Task: estimate the DFT-PBEsol result for interstitial C solute at the asymmetric Σ17 grain boundary in fluorite-phase CoSi$_{2}$ with boundary planes (1 $\bar{5}$ 5) and ($\bar{7}$ $\bar{1}$ 1) and misorientation angle 61.9° (107 sites prescreened with a machine-learned potential, this one at rank 97 from the most stable, 0.99 solute atoms per square nanometre) (remark: not checked against measurements).
Answer: segregation energy ΔE$_{seg}$ from the energetically preferred site in bulk CoSi$_{2}$ (negative = attractive) 1.04 eV